1. trigonal Ga₃InSe₂Te₂ [P3m1]: PET-OMat-S+D3(BJ) (machine-learned potential) (remark: without LO-TO splitting) highest optical phonon frequency at Γ 277 cm^-1